Simulation summary

β-Si$_{3}$N$_{4}$(10-10) with surface densities of 4.5 nm⁻² for NH$_{2}$ and 4.5 nm⁻² for NH, band of the symmetric N-H stretch of hydrogen-bonded NH2 bonded to Si (4 modes per cell) at the reacting site before the step N-H* + Hf(NMe2)4 → N-Hf(NMe2)3* + HNMe2, 1.3 nm² per periodic cell by rev-vdW-DF2 (remark: not checked against measurements) -> per-cell infrared absorption intensity for light polarized normal to the surface 8.6 km/mol
amorphous multicomponent oxide with In, Ga and Zn cations in a mole ratio of 1:3:6, O atom (bonded to 4 Zn; 3.80 Å from the defect) at an O vacancy (charge +2; the missing O was bonded to 1 Ga and 3 Zn; nearest metals Zn at 2.0 Å, Zn at 2.1 Å, Zn at 2.1 Å, Ga at 2.5 Å and Zn at 3.2 Å) by r²SCAN (remark: not checked against measurements; a learned potential made the glass; without the cell's charged background, about 0.2 eV higher per unit of positive charge; with the core hole its sign may differ) -> O 1s XPS binding energy shift (initial-state approximation) referenced to the mean of all O sites in the defect-free film -0.04 eV, initial-state contribution to the O 1s binding energy shift, referenced to the same atom with no defect present -0.25 eV
alpha-aluminum oxide (space group R-3c, rhombohedral), complex formed by aluminum-site magnesium and oxygen-site carbon, net charge +1 e by r²SCAN -> average net Bader charge of 2 oxygen atoms at a distance of 2.8 Å from the defect centre -1.67 e, Bader charge on a single Al atom at 2.8 Å from the defect centre 2.49 e, Bader charge on a single O atom at 3.0 Å from the defect centre -1.67 e, Bader charge on a single O atom at 3.1 Å from the defect centre -1.66 e, Bader charge on a single Al atom at 3.2 Å from the defect centre 2.51 e, Bader charge on a single O atom at 3.3 Å from the defect centre -1.67 e
gas-phase ion-pair formation e⁻ + Ir(NMe2) → Ir⁻ + NMe2⁺ (rearranged) + e⁻ by ωB97M-V//ωB97X-D3(BJ) (remark: not checked against measurements) -> 0 K thermochemical threshold energy 7.10 eV
anatase (titanium dioxide), copper interstitial defect, ground-state configuration along the migration path by GGA-PBEsol (remark: not checked against measurements) -> relaxation volume at charge +1, Fermi level at the top of the valence band 6.9 Å³, trace of the relaxation volume tensor for q = +1, E$_{F}$ at the CBM 5.7 Å³
clean Au(111), ordered monolayer of the alcohol C12H26O (R-OH → RO* + ½ H2, R = dodecyl), 5.49 molecules/nm², 2 per cell by rev-vdW-DF2 (remark: without the herringbone reconstruction) -> number of gauche defects in the tails 0 per cell, mean number of adsorbate–substrate bonds 2 per molecule, average adsorbate–substrate bond length d(O–Au) 2.27 Å
Ge on Si's site near the interface of pseudomorphic Si0.5Ge0.5 on Si(001), site with 4 bonded Si neighbours, 7.5 Å into Si from interface 1 by HISS (remark: one site in one model; shallow levels aren't counted) -> charge state stable throughout the band gap of Si$_{0.5}$Ge$_{0.5}$ 0.00 e
InGaZnO$_{4}$ (amorphous, low density, 5.53 g/cm³), O atom (of a hydroxyl; neighbours Ga at 1.92 Å (which has 5 O), Zn at 2.09 Å (4 O), Zn at 2.13 Å (4 O); H at 0.979 Å; 0.98 Å from the defect) at interstitial H (charge +1; as a hydroxyl; nearest metals Zn at 2.4 Å, Zn at 2.4 Å, Zn at 2.4 Å, Ga at 2.4 Å and In at 2.7 Å), broadened by 1 eV, energy scale aligned to the experimental peak of ZnO by r2SCAN with a full core hole (remark: not checked against measurements; a learned potential made the glass) -> oxygen K-edge photoabsorption cross section at peak 1 of 2 1.54 Mb, X-ray absorption cross-section σ at the 2nd of 2 O K-edge peaks 1.43 Mb
α-cristobalite SiO$_{2}$(101) surface with 4.9 single silanol groups per nm², band of the O-H stretch of weakly hydrogen-bonded OH bonded to Si (the lower in wavenumber of 2 such; one mode per cell) at the reacting site before the step O-H* + Hf(MeCp)2Me(OMe) → O-Hf(MeCp)Me(OMe)* + MeCpH, 1.6 nm² per periodic cell by GGA-PBEsol -> mean bond distance of the stretching bonds 0.984 Å
surface reaction H$_{2}$O_ads → OH_ads + H_ads on Mo(321) with 3.6 × 10¹⁴ cm⁻² of preadsorbed N(CH$_{3}$)$_{2}$, slab cell with a surface area of 1.11 nm² by rev-vdW-DF2 -> d$_{TS}$(O-H), breaking bond 1.27 Å, ν‡ (magnitude of the imaginary frequency, fixed slab) 1343 cm-1, net QTAIM charge on the adsorbate in the transition state -0.44 e, change in forward activation energy on including zero-point energy -0.18 eV
amorphous Ga$_{2}$O$_{3}$, 19 O atoms (those within 4 Å of the defect) at an O vacancy with one H 2.4 Å away (charge -1; as H on metal; the missing O was bonded to 4 Ga; the metals nearest to the vacant site are Ga at 1.2 Å, Ga at 1.5 Å, Ga at 3.2 Å, Ga at 3.4 Å and Ga at 3.4 Å) by r²SCAN (remark: not checked against measurements; a learned potential made the glass; metals trap two of the electrons; without the cell's charged background, about 0.2 eV higher per unit of positive charge) -> average initial-state O 1s BE shift vs. the same atoms in the defect-free cell -0.07 eV
Mn atom dissolved interstitially in amorphous HfSiO$_{4}$, charge +3 e, most stable site in each amorphous cell, cell-averaged by r²SCAN (remark: this method missed its lab check; a learned potential made the glass) -> NN distance around Mn 1.84 Å
MgCl$_{2}$ surface with (10-14) orientation, ligand transfer Cl* + HI → I* + HCl, which hands I to a top Mg atom (originally bonded to 5 Cl), 1.56 nm² slab cell by r2SCAN+rVV10 (remark: the saddle may be that of another motion) -> Bader charge of the reacting Cl at the TS -0.37 e, Bader charge of the reacting H at the TS 0.34 e, Bader charge of the reacting I at the TS -0.80 e
Rh (rhodium metal) (space group Fm-3m, cubic), random substitution of rhodium by zinc, N$_{defects}$/N$_{sites}$ = 12.0/100, static ions, directional average by LDA + Kubo-Greenwood on PBEsol geometries -> residual (zero-temperature) resistivity 36.9 uOhm cm, ρ$_{res}$/c (c = defect concentration) 3.1 μΩ cm per % of sites
reaction Ru(Me-amd)2(CO)2* → Ru(Me-amd)(CO)2* + Me-amd* on Ru(10-15) precovered with 5.9 O per nm², 1.69 nm² cell, Me-amd: N,N'-dimethylacetamidinate by RPBE//rev-vdW-DF2 (remark: the layer rearranges into a higher form than its reference, and a lower one may exist; the search may have missed a lower arrangement of the layer; it binds differently on the clean surface) -> change in transition-state energy from the clean surface, with both energies relative to the gas 2.26 eV
Cu(dmap)2* → Cu(CH$_{3}$N(CH$_{3}$)CH$_{2}$C(CH$_{3}$)O)(dmap)* + H* on the Al-terminated θ-CuAl$_{2}$(001) slab precovered with 2.7 adsorbed CH$_{3}$CH(CH$_{2}$)CH$_{3}$ per nm², 1.83 nm² cell, dmap: 1-dimethylamino-2-propoxide by optB88-vdW//rev-vdW-DF2 (remark: the same calculation in rev-vdW-DF2 missed its lab check on clean surfaces' barriers; the surface itself rearranges; the search may have missed a lower arrangement of the layer; it binds differently on the clean surface) -> change in transition-state energy from the clean surface, with both energies relative to the gas 0.35 eV